NiCoTe4 (space group P2/m) by r2SCAN+rVV10 (remark: metallic, and in good metals electrons carry most of the heat) => K/G 2.22, longitudinal elastic wave velocity (v_l) 3.26 km s⁻¹, v_t 1.73 km s⁻¹, Debye-averaged speed of sound 1.93 km s⁻¹, θ_D 203 K, theoretical minimum κ_L 0.47 W/mK
SrAcCoO4 (space group Ama2) by r2SCAN+U => free-carrier plasma frequency 1.79 eV, RMS Fermi velocity 3.88 ×10⁵ m/s, resistivity–mean free path product (ρλ) 64.4 ×10⁻¹⁶ Ω m², ω_p,min 0.65 eV, largest principal plasma frequency 2.18 eV, ρ_0λ along the best axis 44.4 ×10⁻¹⁶ Ω m²
Sn3InRh4Ca2 (space group P-4m2) by DFT-r2SCAN => mean Bader charge on calcium atoms 1.46 e, mean Bader charge on rhodium atoms -0.99 e, mean Bader charge on indium atoms 0.37 e, mean Bader charge on tin atoms 0.23 e
FeCr2N (space group Cmcm) by DFT-r2SCAN => volume per atom 11 Å^3/atom
VHfCa2O6 (space group C2/m) by r2SCAN+U => maximum sphere-projected spin moment 0.78 μ_B
BiCuEu (space group P63/mmc) by r2SCAN+rVV10 => DOS(E_F) 0.17 per eV per atom
LaGe3 (space group Cmcm) by DFT-r2SCAN => real part of the relative permittivity at 633 nm -3.8, imaginary part of the relative permittivity at 633 nm 14
C6H3ClN2O4 (space group P212121) by r2SCAN+rVV10 => NN C–H separation 1.08 Å, NN O–N separation 1.22 Å, shortest C–C bond length 1.38 Å, NN C–Cl separation 1.72 Å
Sn3NiLi2O8 (space group R-3m) by r2SCAN+U => electron effective mass 0.38 mₑ
NbCaO4 (space group P-1) by DFT-r2SCAN => K/G 2.53, longitudinal elastic wave velocity (v_l) 6.21 km s⁻¹, v_t 3.16 km s⁻¹, Debye-averaged speed of sound 3.54 km s⁻¹, θ_D 436 K, theoretical minimum κ_L 1.2 W/mK
CoBaGe (space group P4/nmm) by r2SCAN+rVV10 => maximum sphere-projected spin moment 1.44 μ_B
PaIn2SrI8 (space group P2/m) by r2SCAN+rVV10 => maximum sphere-projected spin moment 1.04 μ_B
SnTiZrC (space group P-3m1) by DFT-HSE06 => calculated band gap 0.0 eV
AuSn2Se4 (space group Cc) by r2SCAN+rVV10 (remark: metallic, and in good metals electrons carry most of the heat) => K/G 3.02, longitudinal elastic wave velocity (v_l) 3.17 km s⁻¹, v_t 1.52 km s⁻¹, Debye-averaged speed of sound 1.71 km s⁻¹, θ_D 173 K, theoretical minimum κ_L 0.40 W/mK
Co4Ca3P4 (space group I-43m) by DFT-r2SCAN => free-carrier plasma frequency 2.27 eV, RMS Fermi velocity 3.21 ×10⁵ m/s, resistivity–mean free path product (ρλ) 31.8 ×10⁻¹⁶ Ω m², spin polarization P of the electric current 98 %
Ni14CrMo (space group P4/mmm) by DFT-r2SCAN => electric field gradient V_zz at Mo 0.68 ×10²¹ V/m², asymmetry parameter η of the Mo EFG tensor 0.00, Mo quadrupolar coupling constant C_Q (absolute value) 0.363 MHz, position of the highest-frequency peak in the molybdenum NQR spectrum 0.109 MHz, electric field gradient V_zz at Cr 0.04 ×10²¹ V/m², asymmetry parameter η of the Cr EFG tensor 0.00
CuPt2Pd (space group Imma) by DFT-r2SCAN => spectral reflectance R(λ) at 450 nm 68 %, spectral reflectance R(λ) at 550 nm 72 %, spectral reflectance R(λ) at 633 nm 75 %, spectral reflectance R(λ) at 650 nm 75 %
SnCrCuSe4 (space group Imma) by DFT-r2SCAN => n-type DOS effective mass 0.53 mₑ, effective density of states for electrons at T = 300 K 9.6e+18 per cm³, energy offset of the next same-spin conduction band 0.09 eV, m_h* 0.84 mₑ, DOS effective mass m*_DOS (holes) 1.4 mₑ, N_V (300 K) 4.3e+19 per cm³
Al3CuPd (space group Cmc21) by DFT-r2SCAN => volume per atom 14 Å^3/atom
Ga2Au4Cu (space group R-3m) by DFT-r2SCAN => absorptive part of the interband relative permittivity at 3 eV 12, absorptive part of the interband relative permittivity at 5 eV 5.3
Mn2SiB2 (space group Cmmm) by DFT-r2SCAN => elastic modulus c44 133 GPa, elastic modulus c55 135 GPa, elastic modulus c66 141 GPa
AlRh6Fe (space group C2/m) by DFT-r2SCAN => E_f -0.3 eV atom⁻¹
Ti3SbN (space group C2/m) by DFT-r2SCAN => spectral reflectance R(λ) at 450 nm 50 %, spectral reflectance R(λ) at 550 nm 54 %, spectral reflectance R(λ) at 633 nm 55 %, spectral reflectance R(λ) at 650 nm 55 %
MnBr2 (space group P-3m1) by r2SCAN+U+rVV10 => site-averaged Mn spin moment (incl. induced contributions) 5 μ_B